monoclinic C15H10CsNO4 in P21 | r2SCAN+rVV10 | computed smallest direct gap 2.22 eV
monoclinic Na2Zn3(SeO3)4 in C2/c | r2SCAN | computed smallest direct gap 4.21 eV